Compound; Case; Functional; Remark; Reaction threshold energy from thermochemistry at 0 K [eV]
gas-phase ion-pair formation e⁻ + BMe2(OCH2CF3) → BMe2⁺ + OCH2CF3⁻ + e⁻; -; CCSD(T)//ωB97X-D3(BJ); not checked against measurements; 9.52
gas-phase dissociative electron attachment e⁻ + Sn(dmae)2 → Sn(dmae) + dmae⁻; dmae: 2-dimethylaminoethoxo; ωB97M-V//ωB97X-D3(BJ); not checked against measurements; 2.33
gas-phase dissociative ionization e⁻ + MoO2(NMe2)2 → MoO2(NMe2) + NMe2⁺ (rearranged) + 2 e⁻; -; r2SCAN-D4//ωB97X-D3(BJ); not checked against measurements; 9.26
gas-phase dissociative ionization e⁻ + SnCl2(OiPr) → SnCl(OiPr) + Cl⁺ + 2 e⁻; -; CCSD(T)//ωB97X-D3(BJ); not checked against measurements; 14.64
gas-phase dissociative electron attachment e⁻ + Ti(SiMe3)(OMe)3 → Ti(SiMe3)(OMe)2⁻ + OCH3; -; ωB97M-V//ωB97X-D3(BJ); not checked against measurements; 3.58
the gas-phase dissociative ionization e⁻ + VCl3(NHMe) → VCl2(NHMe) + Cl⁺ + 2 e⁻; -; CCSD(T)//ωB97X-D3(BJ); "not checked against measurements; some of this molecule's thresholds have a large triples correction"; 16.51
gas-phase dissociative attachment (e + SeCl(NiPr2) → NiPr2 + SeCl⁻); -; r2SCAN-D4//ωB97X-D3(BJ); not checked against measurements; -0.16
gas-phase dissociative electron attachment e⁻ + AsMe2(OtBu) → AsMe2⁻ + OtBu; -; CCSD(T)//ωB97X-D3(BJ); not checked against measurements; 2.53
electron-induced cleavage of a free Ti(GeH3)Cl3 molecule into neutral TiCl3, the GeH3⁺ fragment ion and 2 outgoing electrons; -; CCSD(T)//ωB97X-D3(BJ); "not checked against measurements; some of this molecule's thresholds have a large triples correction"; 9.76
gas-phase dissociative attachment (e + ScCl2(NiPr2) → NiPr2 + ScCl2⁻); -; PBE0-D3(BJ)//ωB97X-D3(BJ); not checked against measurements; 2.51
gas-phase dissociative ionization e⁻ + Ru(CO)2(tBu-dad) → Ru(CO)(tBu-dad) + CO⁺ + 2 e⁻; tBu-dad: 1,4-di-tert-butyl-1,4-diazabutadiene; B2GP-PLYP-D3(BJ)//ωB97X-D3(BJ); "not checked against measurements; a ground state's spin is unsure"; 15.67
gas-phase ion-pair formation e⁻ + BH(iPr)2 → B(iPr)2⁺ + H⁻ + e⁻; -; PBE0-D3(BJ)//ωB97X-D3(BJ); not checked against measurements; 9.36